Simulation summary

With r2SCAN+U, we obtain for Mo2Ca3Si4O14 in C2/c a DOS effective mass md* of the conduction band of 0.45 m_e, a conduction band effective density of states Nc at 300 K of 7.6e+18 cm^-3, an energy separation to the next conduction band of the same spin of 0.35 eV, a separation between the spin-up and spin-down conduction band minima of 0.01 eV, a mh* of 7.9 m_e and a hole DOS mass mdh of 7.9 m_e.
Calculations on Pd2PtGa in P4/mmm with r2SCAN meta-GGA yield an imaginary part of the interband dielectric function at 3 eV of 15 and an imaginary part of the interband dielectric function at 5 eV of 7.0.
With r2SCAN meta-GGA, we obtain for Nb2La2N5 in C2/m an average atomic basin volume of lanthanum from Bader analysis of 19.1 Å³, an average atomic basin volume of niobium from Bader analysis of 11.4 Å³ and an average atomic basin volume of nitrogen from Bader analysis of 14.2 Å³.
With r2SCAN meta-GGA, we obtain for DySr2NaF8 in I-4m2 a dNN(Dy–F) of 2.29 Å, a dNN(Na–F) of 2.47 Å and a dNN(Sr–F) of 2.48 Å.
Calculations on RuCuLiF6 in Pc with r2SCAN meta-GGA yield a formation energy relative to the convex hull of 14 meV/atom, a cohesive energy per atom of 4.05 eV/atom and a mass per unit volume of 4.69 g/cm^3.
With r2SCAN+U, we obtain for Fe4CaBaO8 in P-31m a Ca quadrupolar coupling magnitude of 2.20 MHz, a highest Ca NQR frequency of 0.471 MHz, a zz component of the Fe electric-field-gradient tensor in its principal axis system of 1.45 ×10²¹ V/m² and an asymmetry parameter of the electric field gradient at Fe of 0.00.
With r2SCAN shifted to the HSE06 gap, we obtain for CrCaH5 in Pnma a calculated absorption onset relative to the band gap of 0.63 eV, a direct absorption onset at α = 10 μm⁻¹ of 2.29 eV, a 589 nm absorption coefficient due to k-conserving transitions of 2.0 per μm and an ideal solar cell efficiency for a 0.5 μm thick absorber with direct absorption only of 23.0 %.
Calculations on CdPdBr5 in C2/c with r2SCAN+rVV10 yield a dNN(Pd–Br) of 2.46 Å and a dNN(Cd–Br) of 2.69 Å.
With r2SCAN+rVV10, we obtain for K2BaThTe4 in P2/m a zz component of the Ba electric-field-gradient tensor in its principal axis system of 4.31 ×10²¹ V/m², an asymmetry parameter of the electric field gradient at Ba of 0.85, a Ba quadrupolar coupling magnitude of 24.6 MHz, a highest Ba NQR frequency of 13.7 MHz, a zz component of the Th electric-field-gradient tensor in its principal axis system of -15.8 ×10²¹ V/m² and an asymmetry parameter of the electric field gradient at Th of 0.61.
With r2SCAN meta-GGA, we obtain for AlMgLa2 in P4/mmm a wavelength of the reflectance dip of 480 nm and a reflectance at the local minimum of the reflection spectrum of 57 %.
With r2SCAN meta-GGA, we obtain for Mg8Sc2Y in C2/m an ε1 at 633 nm of -10 and an absorptive part ε2 of the complex permittivity for 633 nm light of 18.
Calculations on WBa3O6 in P1 with r2SCAN meta-GGA yield an average atomic basin volume of barium from Bader analysis of 22.9 Å³, an average atomic basin volume of tungsten from Bader analysis of 8.7 Å³ and an average atomic basin volume of oxygen from Bader analysis of 14.2 Å³.